DFT results

Q: What does r²SCAN give for osbornite (titanium nitride)?
A: The length of lattice vector a is 4.240 Å.
Experiment gives TiN (Fm-3m) a = 4.23 Å.

Task: estimate the r²SCAN result for an indium substitutional on germanium (InGe) (next to 2 Ge and 2 Si) in Ge2Si [Cm] (sublattice concentration 1/24).
Answer: length of lattice vector a 6.846 Å, unit-cell parameter b 11.81 Å, unit cell dimension c 6.544 Å, average nearest-neighbor distance at the 4-coordinate dopant site 2.549 Å and relative change in mean atomic volume 1.328 %